Calculated properties

Ag2Cl6NaTl (R3) was studied in DFT-r2SCAN, where its theoretical bandgap energy equals 1.1 eV.
Within DFT-HSE06, Ba3Hf2S8Sr (C2) is found to have a theoretical E_g^dir of 3.994 eV, a direction-averaged hole mass m_h (harmonic mean) of 1.620 m₀, a shear modulus (VRH average) of 12.39 GPa, a Young's modulus E in the Hill approximation of 32.65 GPa, a Poisson's ratio from the Hill-averaged bulk and shear moduli of 0.318 and an aggregate compressional wave velocity V_P of 3.275 km s⁻¹.
Ge2Hg2P3Sb (C2) was studied in PBEsol+D3, where its theoretical bandgap energy equals 0.0 eV.
Within DFT (LDA), FeAuNi (I4mm) is found to have a net spin moment of 1.1 μB per atom.
Within PET-OMat-S (machine-learned potential), Co3Ni2Pd (P-6m2) (-1.5% biaxial strain parallel to (11-20)) is found to have a lowest Γ-point phonon frequency excluding acoustic modes (imaginary reported as negative) of 71.98 cm⁻¹.
AsCd2O6Y (R3) was studied in DFT-PBEsol, where its cell volume per atom equals 12 A^3/atom.
Au5Ni (P4/mmm) was studied in MACE-MPA-0 (machine-learned potential), where its E_form equals 0.0 eV/atom.
Within r2SCAN+D3(BJ), Janus SSeSn (P3m1) is found to have a cell volume per atom of 25 A^3/atom.